First-principles data

Within DFT-PBEsol, a neutral Al vacancy in Zr3CoAl3Sn2 [P31m] (27-atom cell) (remark: doubtful: the cells may be in different spin or electronic states, so their differences needn't come from the stated change) is found to have an average DOS within approximately ±0.4 eV of the Fermi level of 0.690 states/eV per atom.

Within HISS, a (100)-oriented surface of SrMgGe [#62] (d_slab = 11.6 Å) (remark: doubtful) is found to have a work function φ of 4.39 eV.